Simulation summary

one Ta atom on free-standing monolayer 1H-MoS2 with three empty S columns about one ring / rev-vdW-DF2 on r²SCAN+rVV10 geometries (remark: not checked against measurements; leaving the opening costs more; at its deepest site the atom has taken the place of one Mo, which it pushed off) / permeation barrier across the sheet, referenced to the lowest-energy site 2.11 eV
single Re atom on freestanding GaS monolayer with one S vacancy in the top S layer / r²SCAN+rVV10 (remark: not checked against measurements; the top is a crossing of two electronic states; the highest hop lies on one face, not in the crossing; leaving the opening costs more) / permeation barrier across the sheet, referenced to the lowest-energy site 6.05 eV
single Ru atom on freestanding 1T-SnS₂ monolayer with one S vacancy in the top S layer / r²SCAN+rVV10 (remark: not checked against measurements; a lower state that displaces an atom of the sheet isn't counted) / permeation barrier across the sheet, referenced to the lowest-energy site 2.64 eV
one Cd atom on free-standing monolayer 1H-MoTe2 with one Mo vacancy / RPBE on r²SCAN+rVV10 geometries (remark: not checked against measurements; assumes that the spin changes freely) / permeation barrier across the sheet, referenced to the lowest-energy site 0.98 eV
Nb adatom on a free-standing h-BN monolayer with a 21.8° 5-7 grain boundary with N-N bonds / rev-vdW-DF2 on r²SCAN+rVV10 geometries (remark: not checked against measurements; the highest hop lies on one face, not in the crossing) / permeation barrier across the sheet, referenced to the lowest-energy site 3.74 eV
single Sc atom on S-deficient freestanding monolayer 1T-TiS₂, with a closest pair of S atoms removed from the top and bottom surfaces / RPBE on r²SCAN+rVV10 geometries (remark: not checked against measurements; the empty opening is metastable; assumes that the spin changes freely; at its deepest site the atom has taken the place of one Ti, which it pushed off) / permeation barrier across the sheet, referenced to the lowest-energy site 1.37 eV
one Al atom on free-standing pristine monolayer 1T-ZrS2 / rev-vdW-DF2 on r²SCAN+rVV10 geometries (remark: not checked against measurements; may not be converged) / permeation barrier across the sheet, referenced to the lowest-energy site 2.79 eV
single V atom on freestanding 1T-SnS₂ monolayer with one S vacancy in the top S layer / HSE06+rVV10 on r²SCAN+rVV10 geometries (remark: not checked against measurements; assumes that the spin changes freely; a lower state that displaces an atom of the sheet isn't counted) / permeation barrier across the sheet, referenced to the lowest-energy site 1.93 eV
Re adatom on a free-standing h-BN monolayer with a 21.8° 5-7 grain boundary with N-N bonds / rev-vdW-DF2 on r²SCAN+rVV10 geometries (remark: not checked against measurements; the saddle is unconfirmed; assumes that the spin changes freely) / permeation barrier across the sheet, referenced to the lowest-energy site 2.99 eV
V adatom on a free-standing h-BN monolayer with a 21.8° 5-7 grain boundary with N-N bonds / HSE06+rVV10 on r²SCAN+rVV10 geometries (remark: not checked against measurements) / permeation barrier across the sheet, referenced to the lowest-energy site 2.72 eV
Pt single atom on free-standing 1H-phase MoS₂ monolayer with one Re dopant occupying one Mo site / rev-vdW-DF2 on r²SCAN+rVV10 geometries (remark: not checked against measurements; the top is a crossing of two electronic states; a lower state that displaces an atom of the sheet isn't counted) / permeation barrier across the sheet, referenced to the lowest-energy site 3.87 eV